Relaxed structures from a DFT study of the reaction Si2Cl6 → SiCl3* + SiCl3* (dissociative adsorption; SiCl3 = trichlorosilyl) on bare Cu2O(111)

They can include metastable forms, forms that only their symmetry keeps from distorting, and reference structures, such as a clean host or a free molecule. Many lattices were held, and may come from another functional. Learned potentials proposed many of the starting structures, and made any amorphous part.

A slab (6 Cl, 64 Cu, 32 O and 2 Si atoms), relaxed in r2SCAN+rVV10 with the first 48 atoms held:
104
Lattice="11.9648 0 0 -5.9824 10.3618 0 0 0 25" pbc="T T F"
O 3.5 1.739 6
O 9.482 1.739 6
O 0.509 6.92 6
O 6.491 6.92 6
Cu -1.04 2.603 6.627
Cu 4.942 2.603 6.627
Cu -4.031 7.784 6.627
Cu 1.951 7.784 6.627
Cu 3.378 0.077 6.687
Cu 9.361 0.077 6.687
Cu 2.124 2.662 6.716
Cu 8.107 2.662 6.716
Cu 0.387 5.258 6.687
Cu 6.369 5.258 6.687
Cu -0.867 7.843 6.716
Cu 5.116 7.843 6.716
O 0.505 3.472 7.111
O 6.487 3.472 7.111
O -2.486 8.653 7.111
O 3.496 8.653 7.111
Cu -2.011 4.684 7.224
Cu 3.971 4.684 7.224
Cu -5.002 9.865 7.224
Cu 0.98 9.865 7.224
O -0.15 0.395 8.472
O 5.833 0.395 8.472
O -3.141 5.576 8.472
O 2.841 5.576 8.472
Cu 0.05 3.676 8.914
Cu 6.032 3.676 8.914
Cu -2.941 8.857 8.914
Cu 3.041 8.857 8.914
Cu 1.334 1.229 9.211
Cu 4.325 1.218 9.158
Cu 7.316 1.229 9.211
Cu 10.307 1.218 9.158
Cu -1.658 6.41 9.211
Cu 1.334 6.399 9.158
Cu 4.325 6.41 9.211
Cu 7.316 6.399 9.158
Cu 2.772 3.872 9.252
Cu 8.754 3.872 9.252
Cu -0.219 9.053 9.252
Cu 5.763 9.053 9.252
O 2.842 2.11 9.836
O 8.824 2.11 9.836
O -0.149 7.291 9.836
O 5.833 7.291 9.836
O 5.726 4.014 10.691
O 2.628 8.911 10.719
O -3.214 9.134 10.736
O -0.158 3.709 10.753
Cu -4.823 9.851 11.326
Cu -0.29 1.982 11.43
Cu -1.639 4.632 11.356
Cu 7.238 4.821 11.416
Cu -3.173 7.403 11.371
Cu -1.724 10.045 11.374
Cu 1.235 9.964 11.354
Cu 5.788 2.351 11.512
Cu 1.309 4.598 11.472
Cu 4.26 4.771 11.516
Cu 2.717 7.227 11.495
Cu 4.128 9.72 11.459
Cu 8.706 1.908 11.669
Cu 2.995 2.15 11.677
Cu -0.257 7.099 11.661
Cu 5.823 7.33 11.69
O -3.112 5.627 11.857
O 5.762 0.586 12.003
O 11.59 0.253 12.086
O 2.741 5.524 12.232
Cu 7.278 3.28 13.449
O 8.503 1.812 13.51
O 3.226 2.176 13.515
O -0.423 6.834 13.488
O 5.868 7.353 13.529
Cu -0.172 9.809 13.521
Cu 0.758 0.361 13.608
Cu 4.778 3.352 13.586
Cu 10.166 2.597 13.738
Cu 8.684 5.322 13.688
Cu 6.176 5.408 13.689
Cu 4.169 8.06 13.731
Cu 1.461 2.715 13.765
Cu -0.338 5.001 13.764
Cu 2.429 10.349 13.797
Cu 3.132 0.385 13.945
Cu 1.11 7.791 13.9
Cu -1.767 8.007 13.941
Cu -4.556 8.311 13.899
Cu 2.259 5.324 14.027
O -0.195 3.253 14.239
O 2.596 8.655 14.412
O -3.056 9.077 14.581
O 4.848 4.692 15.051
Si 8.531 5.159 15.873
Cl 2.121 5.073 16.205
Si 4.122 4.364 16.415
Cl 7.71 3.42 16.652
Cl -1.532 5.265 16.702
Cl 7.524 6.74 16.736
Cl 3.95 2.373 16.781
Cl 4.758 5.287 18.082
